Calculated properties

Si (silicon), substitutional zinc, charge -1, spin 1/2, about Cs symmetry, nucleus: Si with 3 Si at 2.33 to 2.36 Å and 1 Zn at 2.36 Å, 3.87 Å from the atom with the most spin, mean of 2 alike by DD-PBE0 on HSE06 geometries (remark: the isotropic part lacks core polarization) => isotropic ²⁹Si hyperfine coupling a -10.9 MHz, axial ²⁹Si hyperfine coupling b (A∥ = a + 2b) -4.74 MHz